HISS gives the (100) surface of CaRuSn (space group P4/nmm) (11.3 Å film) a computed Eg of 0.00 eV.
r²SCAN predicts that a neutral vacant Ba site (site 1 of 2) in Ba3Fe2BiO9 (space group P-3m1) (30 atoms per supercell, pure elements as reference) has a defect formation enthalpy ΔHf of 9.39 eV.
r²SCAN+D3(BJ) predicts that a neutral Sn-on-Hf antisite defect (site 2 of 2) in Hf2ZrSnSe8 (space group P2/m) (24 atoms per supercell, pure elements as reference) has a defect formation enthalpy ΔHf of 3.83 eV.
HISS gives the (0 0 1) surface plane of Au5Ag6Ga (space group Immm) (film 11.9 angstroms in thickness) a computed Eg of 0.00 eV.